We ran GGA-PBE on a neutral In-on-Ga antisite (site 2 of 4) in InGa4P4Sb in Cm (30-atom cell, from the pure elements) (remark: doubtful) and found that its formation energy E_f is 0.30 eV.